DFT results

zinc germanium dinitride (ZnGeN$_2$) in R3m, at 12 GPa | GGA-PBEsol | relative volume variation: -6.035 %
Fe3Co2Cu7 in P-4m2, at 8 GPa | GGA-PBEsol | relative volume variation: -3.899 %
Li5NCl2 in R-3m, at 12 GPa | GGA-PBEsol | relative volume variation: -18.16 %
tantalum niobium oxide TaNbO$_5$ in I4mm, at 6 GPa | GGA-PBEsol | relative volume variation: -3.852 %
tetra-auricupride (AuCu), at 1.5 GPa | GGA-PBE | relative volume variation: -1.042 %
GePb2C2 in R3m, at 1.5 GPa | rVV10 | relative volume variation: -2.937 %
SiGe in P3m1, at 1 GPa | GGA-PBEsol | relative volume variation: -1.174 %
indium niobium sulfide InNbS$_4$ in R$\bar{3}$m, at 5 GPa | GGA-PBEsol | relative volume variation: -5.340 %
lithium tantalum niobium oxide Li$_2$TaNbO$_6$ in P4/m, at 6 GPa | GGA-PBEsol | relative volume variation: -3.533 %
indium gallium aluminum nitride In$_2$GaAl$_3$N$_6$ in P3m1, at 5 GPa | GGA-PBE | relative volume variation: -2.913 %
hafnium tin oxide HfSn$_3$O$_6$ in P4/mmm, at 4 GPa | GGA-PBEsol | relative volume variation: -2.166 %
Mo$_2$Rh$_3$ intermetallic in P$\bar{3}$m1, at 10 GPa | GGA-PBEsol | relative volume variation: -3.299 %
strontium iron vanadium oxide Sr$_2$FeVO$_6$ in P4/mmm, at 4 GPa | GGA-PBEsol | relative volume variation: -2.153 %
Sb$_2$B$_3$N$_5$ in R3m, at 10 GPa | GGA-PBEsol | relative volume variation: -4.782 %
LiCu$_4$PAs$_2$ in P4/mmm, at 16 GPa | GGA-PBEsol | relative volume variation: -20.42 %
CdHgSTe in P4/mmm, at 4.5 GPa | GGA-PBEsol | relative volume variation: -5.610 %
BeCe$_2$As$_2$Te in P$\bar{6}$m2, at 1.5 GPa | GGA-PBEsol | relative volume variation: -3.210 %
CuInSn intermetallic in I4mm, at 1 GPa | r2SCAN meta-GGA | relative volume variation: -1.665 %
hafnium zirconium sulfide HfZr$_3$S$_8$ in I$\bar{4}$2m, at 1.5 GPa | GGA-PBE | relative volume variation: -1.725 %
Ta3Si5 in P4/mmm, at 5 GPa | r2SCAN meta-GGA | relative volume variation: -2.791 %
MgTe in P63/mmc, at 8 GPa | DFT-LDA | relative volume variation: -13.36 %
PtSiCSn in R3m, at 16 GPa | rev-vdW-DF2 | relative volume variation: -8.636 %
Zr2Pd3AlCl2 in I-4m2, at 2 GPa | PBE+D3(BJ) | relative volume variation: -3.366 %
Ru$_4$Pt$_2$NiAl$_7$ intermetallic in P4mm, at 12 GPa | r2SCAN meta-GGA | relative volume variation: -4.960 %
Sr$_2$H$_2$ClBr in P4mm, at 16 GPa | GGA-PBEsol | relative volume variation: -21.19 %
BeCdNCl in P3m1, at 5 GPa | GGA-PBEsol | relative volume variation: -8.164 %
GeSn$_2$ in P$\bar{3}$m1, at 3 GPa | GGA-PBE | relative volume variation: -5.975 %
titanium molybdenum nitride TiMoN$_2$ in P$\bar{6}$m2, at 6 GPa | GGA-PBE | relative volume variation: -1.875 %
TaCo$_3$ intermetallic in R$\bar{3}$m, at 10 GPa | GGA-PBEsol | relative volume variation: -3.323 %
paraelectric LN, at 5 GPa | GGA-PBE | relative volume variation: -3.108 %
famatinite-type Cu$_3$AsSe$_4$, at 3 GPa | DFT-LDA | relative volume variation: -3.422 %
hcp Cu in P63/mmc, at 6 GPa | GGA-PBEsol | relative volume variation: -3.303 %